Simulation summary

crystal	space group	functional	result
Ta4AuGaC2	P-6m2, No. 187	r2SCAN meta-GGA	average Bader volume of Ta 13.3 Å3; average Bader volume of Au 21.9 Å3; average Bader volume of Ga 18.7 Å3; average Bader volume of C 11.0 Å3
ordered SrPt2Sn1.5Ge0.5	P-4m2, No. 115	r2SCAN meta-GGA	average Bader volume of Sr 18.9 Å3; average Bader volume of Pt 26.5 Å3; average Bader volume of Sn 20.6 Å3; average Bader volume of Ge 18.7 Å3
Rb3UF8	I4/mmm, No. 139	r2SCAN+U	average Bader volume of Rb 25.4 Å3; average Bader volume of U 14.5 Å3; average Bader volume of F 15.8 Å3
Sr2GeBr6	P21/c, No. 14	r2SCAN+rVV10	average Bader volume of Sr 19.5 Å3; average Bader volume of Ge 16.9 Å3; average Bader volume of Br 36.2 Å3
Y13Mg2	P-1, No. 2	r2SCAN meta-GGA	average Bader volume of Y 31.5 Å3; average Bader volume of Mg 35.6 Å3
NbAs2	C2/m, No. 12	r2SCAN meta-GGA	average Bader volume of Nb 13.7 Å3; average Bader volume of As 20.5 Å3
Cr5Ir	Cmmm, No. 65	r2SCAN meta-GGA	average Bader volume of Cr 12.0 Å3; average Bader volume of Ir 20.2 Å3
TiNiZnIn	F-43m, No. 216	r2SCAN meta-GGA	average Bader volume of Ti 11.1 Å3; average Bader volume of Ni 16.0 Å3; average Bader volume of Zn 15.0 Å3; average Bader volume of In 17.9 Å3
Y3MnFe8	R3m, No. 160	r2SCAN meta-GGA	average Bader volume of Y 14.8 Å3; average Bader volume of Mn 15.6 Å3; average Bader volume of Fe 16.1 Å3
VWSb	I4/mmm, No. 139	r2SCAN+rVV10	average Bader volume of V 10.8 Å3; average Bader volume of W 17.5 Å3; average Bader volume of Sb 29.1 Å3
AcCuSeS	P21/c, No. 14	r2SCAN meta-GGA	average Bader volume of Cu 14.5 Å3; average Bader volume of Ac 23.8 Å3; average Bader volume of Se 28.9 Å3; average Bader volume of S 26.4 Å3
SrIr2In2	P21/m, No. 11	r2SCAN meta-GGA	average Bader volume of Sr 18.9 Å3; average Bader volume of Ir 27.2 Å3; average Bader volume of In 20.3 Å3